DFT results

According to r²SCAN+rVV10, I41md NbAs(001) on Pnma SrGd2O4(001) has a shortest distance across of 2.22 Å and an interface dipole of 0.78 eV.

At the r²SCAN+rVV10 with HSE06 band edges level, Pmn21 Cu2HgSiSe4(110) on I4/mmm Bi2O2Se(112) (remark: this method missed its lab check) shows a conduction offset (film less substrate) of 0.68 eV.

According to r²SCAN, Li$_{2}$Ag$_{2}$TiS$_{4}$ (space group I$\bar{4}$2m) has a rms displacement along one axis at 0 K (Li) of 0.101 Å, a rms displacement along one axis at 0 K (Ag) of 0.054 Å, a rms displacement along one axis at 0 K (Ti) of 0.043 Å and a rms displacement along one axis at 0 K (S) of 0.056 Å.

According to DD-RSH-CAM, a Br substitutional on S in InSbS (space group C2/m) (remark: further charges may be stable) has a transition level below conduction band (+1/-1) of 0.28 eV.

At the r²SCAN+rVV10 shifted to the HSE06 gap level, C$_{11}$H$_{11}$ClO$_{3}$ (space group P2$_{1}$) shows a Abbe number of 6.0.

According to r²SCAN, 189Os Mössbauer spectroscopy of RbMnOsO$_{6}$ (space group P312) has a quadrupole coupling (Os) of -21.74 mm/s, a field gradient Vzz (Os) of -30.5 ×10²¹ V/m² and a field gradient's asymmetry (Os) of 0.19.

At the r²SCAN+U level, CuIr$_{2}$O$_{6}$ (space group P4$_{2}$/mnm) shows a quadrupole coupling size (Ir) of 377 MHz and a highest NQR line (Ir) of 188 MHz.

At the r²SCAN+rVV10 with HSE06 band edges level, orthorhombic LaOS(110) with a monoclinic Bi$_{2}$Se$_{3}$O$_{10}$(110) overlayer (remark: this method missed its lab check) shows a conduction offset (film less substrate) of -1.34 eV.